Computed values

formula & symmetry & functional & mean atomic volume [A^3/atom] \\
\hline
Ca3IrIn3Ge2 & P-62m, No. 189 & PET-OMAD-S (machine-learned potential) & 22.2 \\
Cs2LiAgBr4 & P4mm, No. 99 & r2SCAN+D3(BJ) & 34.0 \\
Ba2LiAg3Ge4 & P-4m2 & PET-OMat-S (machine-learned potential) & 23.7 \\
Ti6C2O & P42/mnm, No. 136 & DFT (PBEsol) & 12.5 \\
SnGeSi8 & Cm, No. 8 & GFN1-xTB (tight binding) & 23.0 \\
Bi3SbV4O16 & P2 & MACE-MPA-0 (machine-learned potential) & 13.8 \\
Mg3Zn3S5Se & P1, No. 1 & DFT (PBEsol) & 21.4 \\
Mg5Se4Te & I4/m, No. 87 & PET-OMAD-S (machine-learned potential) & 21.3 \\
In3AlSb4 & P3m1, No. 156 & DFT (PBEsol) & 33.2 \\
CsKRb2Ca4As4 & I4mm, No. 107 & PBEsol+D3(BJ) & 32.1 \\
SnBiAs3S7 & Cm, No. 8 & DFT (PBEsol) & 21.8 \\
Mo10CuRhAl4 & I-42m, No. 121 & PET-OMAD-S (machine-learned potential) & 14.7 \\